Simulation summary

When P incorporated on the Sb sublattice (P_Sb) (6-fold site) in YPd₆Sb₄ (P6̄m2) (1 in 12) is calculated with r2SCAN+SOC, the electronic density of states near the Fermi level (within about 0.4 eV) is 0.425 states/eV per atom.
When ordered NbW₂.₅Mo₂.₅ (C2/m) is calculated with vdW-DF-C09, the electronic density of states near the Fermi level (within about 0.4 eV) is 0.501 states/eV per atom.
When a neutral Zn vacancy (V_Zn) in CaZn₄Si₃ (P4/mmm) (32-atom cell) is calculated with BEEF-vdW, the electronic density of states near the Fermi level (within about 0.4 eV) is 0.227 states/eV per atom.
We ran r²SCAN on Cd incorporated on the Cu sublattice (Cd_Cu) in Cu₂GeTe₃ (Imm2) (25% Cd) and found that its electronic density of states near the Fermi level (within about 0.4 eV) is 0.183 states/eV per atom.
When TaNb2Co9 (R-3m) is calculated with PBEsol+SOC, the electronic density of states near the Fermi level (within about 0.4 eV) is 1.113 states/eV per atom.
When monoclinic MoTe₂ is calculated with rVV10, the electronic density of states near the Fermi level (within about 0.4 eV) is 0.384 states/eV per atom.
When a neutral Se vacancy (site 4 of 4) in NbWS2Se2 (P3m1) (48-atom cell) is calculated with rVV10, the electronic density of states near the Fermi level (within about 0.4 eV) is 0.345 states/eV per atom.
When Ga incorporated on the Sn sublattice (Ga_Sn) (site 3 of 3) in NbSn₃S₇Se (P3m1) (1 in 9) is calculated with rVV10, the electronic density of states near the Fermi level (within about 0.4 eV) is 0.440 states/eV per atom.
We ran HSE on V substituting for Mo in NbMoCr4 (F-43m) (1 in 4) and found that its electronic density of states near the Fermi level (within about 0.4 eV) is 0.863 states/eV per atom.
We ran GGA-PBEsol on Co substituting for W in delta-WN (P-6m2) (1 in 18) and found that its electronic density of states near the Fermi level (within about 0.4 eV) is 0.447 states/eV per atom.
We ran HSE on a neutral Ar interstitial in Ti8PdSi2Sb4 (C2) (30-atom cell) and found that its electronic density of states near the Fermi level (within about 0.4 eV) is 0.535 states/eV per atom.
When O substituting for N in MgSc2InN (P4/mmm) (1 in 8) is calculated with HSEsol, the electronic density of states near the Fermi level (within about 0.4 eV) is 0.167 states/eV per atom.
We ran r²SCAN on a neutral native Ir interstitial (Irᵢ) in La₂VIr₄Si₃ (P4̄m2) (30-atom cell) and found that its electronic density of states near the Fermi level (within about 0.4 eV) is 0.516 states/eV per atom and its largest single-site spin moment (m_max) is 0.974 μB.
When As substituting for Se (site 4 of 5) in Zr2Pt3Se10 (P-3m1) (1 in 30) is calculated with rVV10, the electronic density of states near the Fermi level (within about 0.4 eV) is 0.196 states/eV per atom.
When Pt incorporated on the Cu sublattice (Pt_Cu) in NiAs-type SnCu (P6₃/mmc) (1 in 16) is calculated with GGA-PBEsol, the electronic density of states near the Fermi level (within about 0.4 eV) is 0.315 states/eV per atom.
When Pt incorporated on the Co sublattice (Pt_Co) (next to 6 Al and 6 Co) in Co₂Cu₅Al₅ (P3m1) (16.7% Pt) is calculated with GGA-PBEsol, the electronic density of states near the Fermi level (within about 0.4 eV) is 0.509 states/eV per atom, the near-E_F spin polarization is -22.72 %, the total spin moment per cell is 4.301 μB and the largest single-site spin moment (m_max) is 0.986 μB.